We ran HSE06 hybrid DFT on BaCN2 (barium cyanamide) (No. 166) (-1% equibiaxial strain in (0001)) and found that its strain normal to the (0001) plane is 0.808 %. When TiSnS4 (No. 156) (-1% equibiaxial strain in (0001)) is calculated with r²SCAN+D3(BJ), the strain normal to the (0001) plane is 0.570 %. We ran r2SCAN meta-GGA on GaAl2P2As (No. 156) (+1.5% equibiaxial strain in (0001)) and found that its strain normal to the (0001) plane is -0.698 %. When LaPtI (No. 164) (+2.25% equibiaxial strain in (0001)) is calculated with HSE06+D3, the strain normal to the (0001) plane is -2.504 %.